DFT results

α-alumina [R3̄c], N(O)-Ge(Al) associate, lowest formation energy configuration for each q by hybrid DFT (HSE06) (remark: not checked against measurements) -> relaxation volume ΔV_rel of the 0 charge state 3.3 Å^3, strain derivative of the formation energy in charge state 0 under tensile biaxial strain in the (001) plane -94 meV/%, rate of change of the formation energy with uniaxial-stress tensile strain along [100], q = 0, lowest value over orientations -42 meV/%, strain sensitivity of the defect formation energy under [100] uniaxial tensile stress, signed maximum over orientations (q = 0) -22 meV/%
4H-silicon carbide, S(C)-N(C) associate, lowest formation energy configuration for each q by DD-r2SCAN (remark: not checked against measurements) -> V_rel (q = +1, EF = VBM) 8.9 Å^3, ΔV_rel (q = +1, EF = EC) 9.4 Å^3, biaxial strain coefficient of the formation energy ((001) plane, tensile strain positive) in charge state +1, Fermi energy at the valence-band maximum -343 meV/%, strain derivative of the defect formation energy for uniaxial stress along [100] (tensile strain positive), charge state +1, EF at the VBM, minimum over defect orientations -162 meV/%, maximum strain derivative of the defect formation energy over orientations, uniaxial tension along [100], charge state +1, Fermi level at the VBM -85 meV/%
α-gallium nitride, V(Ga)-B(Ga) associate, lowest formation energy configuration for each q by DD-r2SCAN (remark: not checked against measurements) -> V_rel (q = -1, EF = VBM) -9.6 Å^3, ΔV_rel (q = -1, EF = EC) -15.7 Å^3, biaxial strain coefficient of the formation energy ((001) plane, tensile strain positive) in charge state -1, Fermi energy at the valence-band maximum 206 meV/%, strain derivative of the defect formation energy for uniaxial stress along [100] (tensile strain positive), charge state -1, EF at the VBM, minimum over defect orientations 26 meV/%, maximum strain derivative of the defect formation energy over orientations, uniaxial tension along [100], charge state -1, Fermi level at the VBM 95 meV/%